- bare Mo(110) surface, reaction MoO2Cl2 → MoO2Cl* + Cl* at a full inhibitor layer of 1-hexyne (bound by BuCCH → C6H9* + ½ H2; 5.9 per nm²), less one molecule per cell,, cell footprint 1.54 nm²: rev-vdW-DF2//r2SCAN+rVV10 (remark: not checked against measurements; from a constrained structure, not a true saddle; the top may be a constrained point on the way into the layer) apparent barrier (transition state vs. separated reactants) 0.09 eV